Simulation summary

r²SCAN+rVV10 run on Na2Pt(OH)6 homobilayer (remark: this method failed a lab check: normal stiffness) finished: perpendicular interlayer spring constant per unit area (k⊥) = 169 GPa/nm
r²SCAN+rVV10 run on bilayer SnF4 (remark: this method failed a lab check: normal stiffness) finished: perpendicular interlayer spring constant per unit area (k⊥) = 150 GPa/nm
r²SCAN+rVV10 run on bilayer Mg2Tl2Se5 finished: perpendicular interlayer spring constant per unit area (k⊥) = 40.3 GPa/nm, interlayer sliding stiffness = 8.76 GPa/nm, interlayer gap measured between outermost atom centers = 3.01 angstrom
r²SCAN+rVV10 run on Hf3Se2 homobilayer finished: perpendicular interlayer spring constant per unit area (k⊥) = 63.2 GPa/nm, interlayer sliding stiffness = 47.5 GPa/nm, interlayer gap measured between outermost atom centers = 2.72 angstrom
r²SCAN+rVV10 run on AlGeTe homobilayer finished: perpendicular interlayer spring constant per unit area (k⊥) = 34.8 GPa/nm, interlayer sliding stiffness = 10.4 GPa/nm, interlayer gap measured between outermost atom centers = 3.60 angstrom
r²SCAN+rVV10 run on AlS homobilayer finished: perpendicular interlayer spring constant per unit area (k⊥) = 45.3 GPa/nm, interlayer sliding stiffness = 11.2 GPa/nm, interlayer gap measured between outermost atom centers = 3.28 angstrom
r²SCAN+rVV10 run on ThS3 homobilayer finished: perpendicular interlayer spring constant per unit area (k⊥) = 44.1 GPa/nm, interlayer sliding stiffness = 19.8 GPa/nm, interlayer gap measured between outermost atom centers = 2.83 angstrom
r²SCAN+rVV10 run on NiTe2 homobilayer finished: perpendicular interlayer spring constant per unit area (k⊥) = 94.1 GPa/nm, interlayer sliding stiffness = 12.7 GPa/nm, interlayer gap measured between outermost atom centers = 2.77 angstrom
r²SCAN+rVV10 run on V2O5 homobilayer (remark: this method failed a lab check: normal stiffness) finished: perpendicular interlayer spring constant per unit area (k⊥) = 131 GPa/nm